First-principles data

* hexagonal AgBi<sub>2</sub>Hf<sub>6</sub> [P-62m, no. 189]: GGA-PBE mean density of states in a window of roughly ±0.4 eV centred on E<sub>F</sub> 0.670 states/eV per atom
* LiYGa4 [P-6m2], neutral Y-on-Ga antisite (7-fold site), 36-atom cell, from the pure elements: LDA (remark: doubtful: it includes the strain energy of another functional's geometry) ΔE<sub>f</sub> 1.44 eV
* orthorhombic C<sub>4</sub>LiNa<sub>3</sub> [Pmm2, no. 25]: GGA-PBE calculated density 1.540 g/cm3, ⟨d<sub>NN</sub>⟩ 1.885 Å, unit-cell parameter a 4.099 Å, b lattice parameter 5.276 Å, unit-cell parameter c 6.180 Å, mean Li–neighbor distance (7 nearest neighbors) 2.641 Å
* trigonal AuInPdSn [P3m1, no. 156], (11-20)-oriented surface, 8.4 Å thick layer: PET-MAD-S 1.6 (machine-learned potential) specific surface energy 0.91 J/m²